glassy Mo36Si18N46 (without spin, neighbours within 0.45 Å of the summed covalent radii) was studied in r2SCAN meta-GGA (remark: a learned potential made the glass), where its mean number of N neighbours of Si equals 3.38 and its mean number of Si neighbours of Si equals 0.17.